{"formula": "MgZrO3", "sg": "R3c", "xc": "PET-OMAD-S (machine-learned potential)", "bulk modulus [GPa]": 154}
{"formula": "zinc blende manganese(II) oxide", "xc": "r²SCAN", "density of states within about 0.4 eV of the Fermi level [states/eV per atom]": 0.110, "spin polarisation near the Fermi level [%]": 99.78, "highest zone-centre vibration of the computed cell [cm⁻¹]": 482.6, "largest spin moment on one atom [μB]": 4.249, "experiment": "MnO (rock-salt, Fm-3m): ordered moment = 4.7 μB (for Mn)"}
{"formula": "HP-LaPdSn", "case": "uniaxially strained by +4.5% along [112̄0], zero transverse strain", "xc": "rSCAN", "density of states within about 0.2 eV of the Fermi level [states/eV per atom]": 0.288}
{"formula": "Mn3ZnC", "sg": "Pm-3m", "case": "+2.4% biaxial strain in the (110) plane", "xc": "MACE-MPA-0 (machine-learned potential)", "remark": "without LO-TO splitting", "highest zone-center phonon [cm⁻¹]": 584}
{"formula": "MgBi₂O₆", "sg": "P4₂/mnm", "xc": "BEEF-vdW", "remark": "without LO-TO splitting", "highest zone-center phonon [cm⁻¹]": 604}
{"formula": "Zn₂HfSnO₆", "sg": "P2₁/c", "xc": "MACE-MPA-0 (machine-learned potential)", "bulk modulus [GPa]": 177}
{"formula": "Pt₅In", "sg": "P6̄2m", "xc": "optB86b-vdW", "volume [Å³ per atom]": 16.1}
{"formula": "CdZn₄Se₂Te₃", "sg": "R3m", "xc": "Stillinger-Weber (force field)", "bulk modulus [GPa]": 61}